DFT results

According to a search for surface states (r²SCAN), RuPS (P21/c) (face: (0 1 0)) has a calculated part of the gap that surface states fill of 0.39 eV, a calculated reach of filled surface states into the gap of 0.39 eV and a calculated reach of empty surface states into the gap of 0.00 eV.